Crystal	Space group	Case	Theory	Remark	Binding energy of the solute–vacancy pair (positive values mean binding) [eV]
Ni₂Al₃	P-3m1, #164	Re diffusing by the vacancy mechanism, Ni-site substitutional–vacancy pair, vacancy also on the Ni site	optB86b-vdW on r²SCAN geometries	not checked against measurements	0.27
RuSi	Pm-3m	In migration by the vacancy mechanism, on Ru's site, paired with a vacancy of Ru	optB86b-vdW on r²SCAN geometries	not checked against measurements; may not be converged with the cell's size	0.39
HfC	Fm-3m, #225	Pd diffusing by the vacancy mechanism, C-site substitutional–vacancy pair, vacancy also on the C site	r²SCAN	not checked against measurements	0.14
Nb4N3	I4/mmm	Na migration by the vacancy mechanism, on Nb's site, paired with a vacancy of Nb	PBEsol on r²SCAN geometries	not checked against measurements	-0.03
VN	P-6m2, #187	Ge diffusing by the vacancy mechanism, N-site substitutional–vacancy pair, vacancy also on the N site	PBEsol on r²SCAN geometries	not checked against measurements; a structure wasn't relaxed in its final electronic state	0.46
IrAl	Pm-3m, #221	Pt diffusing by the vacancy mechanism, Al-site substitutional–vacancy pair, vacancy also on the Al site	RPBE on r²SCAN geometries	not checked against measurements; may not be converged with the cell's size	-0.27
TaSi₂	P6₂22, #180	Rh diffusing by the vacancy mechanism, Ta-site substitutional–vacancy pair, vacancy also on the Ta site	r²SCAN	not checked against measurements	0.30
TiAlN₂	I4₁/amd, #141	Pd diffusing by the vacancy mechanism, ordered-alloy cell, substitutional defect at N as a complex with a N monovacancy	PBEsol on r²SCAN geometries	not checked against measurements	0.89
MoP	P-6m2, #187	Rh diffusing by the vacancy mechanism, P-site substitutional–vacancy pair, vacancy also on the P site	RPBE on r²SCAN geometries	not checked against measurements; the host rearranges differently round the pair and the lone vacancy	0.39
Pd₂Si	P-62m, #189	Os diffusing by the vacancy mechanism, Pd-site substitutional–vacancy pair, vacancy also on the Pd site	PBEsol on r²SCAN geometries	not checked against measurements	0.17
TaN	P-6m2	In migration by the vacancy mechanism, on N's site, paired with a vacancy of N	RPBE on r²SCAN geometries	not checked against measurements; may not be converged with the cell's size; a structure wasn't relaxed in its final electronic state	0.90
Ta₂AlC	P6₃/mmc, #194	Cd diffusing by the vacancy mechanism, Al-site substitutional–vacancy pair, vacancy also on the Al site	r²SCAN	not checked against measurements	-0.04